When NaCsGe2H6 (Pm) is calculated with DFT (r2SCAN), the mean distance from the Cs site to its 9 nearest neighbours is 3.216 Å.